| Formula | Space group | Theory | Remark | Enthalpy of mixing ΔH_mix from the Pmm2 end members FePt2Ni and FeCo2Ni [meV atom⁻¹] |
|---|---|---|---|---|
| Fe2CoPt3Ni2 | Fmm2, orthorhombic | PBE | doubtful: it includes the strain energy of another functional's geometry | -1.345 |